{"formula": "trimethylsilylated α-cristobalite SiO2(101) (2.4 OSiMe3/nm², 2.4 OH/nm²)", "case": "C atom (in a molecule with no bond to the surface; bonded to H and 2 C; one of 4 alike) of intact adsorbed benzotriazole, areal coverage of 0.61 per square nanometer", "xc": "r2SCAN ΔSCF on r2SCAN+rVV10 geometries", "remark": "not checked against measurements; one of several forms of this termination", "core-level C 1s binding-energy shift (relative to C bonded to H and 2 C in gaseous benzotriazole, a mean over 4 such atoms) [eV]": -0.69, "initial-state part of the C 1s shift (relative to C bonded to H and 2 C in gaseous benzotriazole, a mean over 4 such atoms) [eV]": 0.07, "final-state (screening) part of the C 1s shift (relative to C bonded to H and 2 C in gaseous benzotriazole, a mean over 4 such atoms) [eV]": -0.76}